Computed values

## Ba<sub>4</sub>MgAu (P-1)
r2SCAN meta-GGA results
nearest-neighbour bond length d(Ba–Au): 3.26 Å
nearest-neighbour bond length d(Ba–Mg): 3.69 Å

## Zr<sub>12</sub>CuIn<sub>3</sub> (P4/mmm)
r2SCAN meta-GGA results
nearest-neighbour bond length d(Zr–Cu): 3.03 Å
minimum Zr–Zr interatomic distance: 3.03 Å
nearest-neighbour bond length d(Zr–In): 3.14 Å

## SrLaPd<sub>2</sub> (Amm2)
r2SCAN meta-GGA results
minimum Pd–Pd interatomic distance: 2.90 Å
nearest-neighbour bond length d(La–Pd): 3.08 Å
nearest-neighbour bond length d(Sr–Pd): 3.15 Å

## Fe<sub>3</sub>Ta<sub>2</sub>Se<sub>8</sub> (Pbam)
r2SCAN meta-GGA results
nearest-neighbour bond length d(Fe–Se): 2.38 Å
nearest-neighbour bond length d(Ta–Se): 2.55 Å

## Ru<sub>3</sub>Rh<sub>2</sub>Pt (C2/m)
r2SCAN meta-GGA results
minimum Ru–Ru interatomic distance: 2.62 Å
nearest-neighbour bond length d(Ru–Rh): 2.66 Å
minimum Rh–Rh interatomic distance: 2.67 Å
nearest-neighbour bond length d(Rh–Pt): 2.69 Å

## Ni<sub>6</sub>Al<sub>2</sub>B (Fm-3m)
r2SCAN meta-GGA results
nearest-neighbour bond length d(Ni–B): 1.89 Å
nearest-neighbour bond length d(Ni–Al): 2.57 Å

## Mg<sub>2</sub>NiNb<sub>2</sub>O<sub>8</sub> (C2/c)
r2SCAN+U results
nearest-neighbour bond length d(Nb–O): 1.82 Å
nearest-neighbour bond length d(Mg–O): 1.97 Å
nearest-neighbour bond length d(Ni–O): 2.05 Å

## VS<sub>2</sub> (P6<sub>3</sub>mc)
r2SCAN+rVV10 results
nearest-neighbour bond length d(V–S): 2.36 Å

## C₄H₁₂N₂O₈SeU (#12)
r2SCAN+rVV10 results
nearest-neighbour bond length d(H–C): 1.09 Å
nearest-neighbour bond length d(N–O): 1.22 Å
nearest-neighbour bond length d(N–C): 1.49 Å
nearest-neighbour bond length d(O–Se): 1.69 Å
nearest-neighbour bond length d(U–O): 1.79 Å

## Cs2LaLuS4 (P-3m1)
r2SCAN+rVV10 results
nearest-neighbour bond length d(Lu–S): 2.76 Å
nearest-neighbour bond length d(La–S): 2.88 Å
nearest-neighbour bond length d(Cs–S): 3.47 Å

## Na<sub>3</sub>B<sub>6</sub>O<sub>10</sub>Br (Pnma)
r2SCAN meta-GGA results
nearest-neighbour bond length d(B–O): 1.36 Å
nearest-neighbour bond length d(Na–O): 2.33 Å
nearest-neighbour bond length d(Na–Br): 2.97 Å

## GdNiAl<sub>2</sub> (Cmcm)
r2SCAN meta-GGA results
nearest-neighbour bond length d(Ni–Al): 2.44 Å
nearest-neighbour bond length d(Gd–Ni): 2.83 Å